Simulation summary

[RPBE on r2SCAN+rVV10 geometries] a shorted capacitor of wurtzite Al0.75Sc0.25N (0001) between Si-ended CoSi2(111) electrodes, 8 cation planes thick, ordered alloy with zigzag chains of the rarer cation, fluorite-type CoSi2 strained to fit the film, abrupt single-domain model (remark: not checked against measurements; an electrode reconstructed): out-of-plane electric field in the film (negative if it opposes the polarization) = 2.6 MV/cm
[TASK on r2SCAN+rVV10 geometries] parallel-plate capacitor of wurtzite-type Al₀.₆₇Sc₀.₃₃N(0001) with both Nb(110) plates grounded, 8 cation planes thick, ordered alloy with zigzag chains of the rarer cation, bcc Nb strained to fit the film, abrupt single-domain model (remark: not checked against measurements; the electrode is strained by up to 5.1%): out-of-plane electric field in the film (negative if it opposes the polarization) = 0.8 MV/cm